Computed values

Sr2MgSn in Fm-3m by DFT (r2SCAN) -> plasma frequency 2.19 eV, rms Fermi velocity 4.55 ×10⁵ m/s, resistivity times mean free path 55.1 ×10⁻¹⁶ Ω m²
PtRh2Mg3GdLa2 in Amm2 by DFT (r2SCAN) -> plasma frequency 2.91 eV, rms Fermi velocity 3.61 ×10⁵ m/s, resistivity times mean free path 22.7 ×10⁻¹⁶ Ω m², lowest plasma frequency 2.53 eV, highest plasma frequency 3.40 eV, resistivity times mean free path along best axis 16.6 ×10⁻¹⁶ Ω m²
AlCu4La in Cmmm by DFT (r2SCAN) -> plasma frequency 4.78 eV, rms Fermi velocity 5.43 ×10⁵ m/s, resistivity times mean free path 12.5 ×10⁻¹⁶ Ω m², lowest plasma frequency 4.06 eV, highest plasma frequency 5.31 eV, resistivity times mean free path along best axis 10.7 ×10⁻¹⁶ Ω m²
IrY in Pnma by DFT (r2SCAN) -> plasma frequency 1.92 eV, rms Fermi velocity 3.69 ×10⁵ m/s, resistivity times mean free path 51.9 ×10⁻¹⁶ Ω m², lowest plasma frequency 1.20 eV, highest plasma frequency 2.53 eV, resistivity times mean free path along best axis 29.2 ×10⁻¹⁶ Ω m²
Bi4Mg2Ba3 in C2/m by r²SCAN+rVV10 -> plasma frequency 1.29 eV, rms Fermi velocity 4.23 ×10⁵ m/s, resistivity times mean free path 132 ×10⁻¹⁶ Ω m², lowest plasma frequency 0.37 eV, highest plasma frequency 1.73 eV, resistivity times mean free path along best axis 78.8 ×10⁻¹⁶ Ω m²
CaAg2Al5 in Immm by DFT (r2SCAN) -> plasma frequency 5.48 eV, rms Fermi velocity 9.10 ×10⁵ m/s, resistivity times mean free path 15.7 ×10⁻¹⁶ Ω m², lowest plasma frequency 4.78 eV, highest plasma frequency 6.54 eV, resistivity times mean free path along best axis 11.3 ×10⁻¹⁶ Ω m²
Pd2Sr3Sb4 in C2/m by r²SCAN+rVV10 -> plasma frequency 2.62 eV, rms Fermi velocity 4.58 ×10⁵ m/s, resistivity times mean free path 36.1 ×10⁻¹⁶ Ω m², lowest plasma frequency 1.53 eV, highest plasma frequency 3.37 eV, resistivity times mean free path along best axis 25.1 ×10⁻¹⁶ Ω m²
AuNiY2 in P2_1/m by DFT (r2SCAN) -> plasma frequency 3.91 eV, rms Fermi velocity 4.63 ×10⁵ m/s, resistivity times mean free path 16.0 ×10⁻¹⁶ Ω m², lowest plasma frequency 2.97 eV, highest plasma frequency 4.50 eV, resistivity times mean free path along best axis 12.4 ×10⁻¹⁶ Ω m²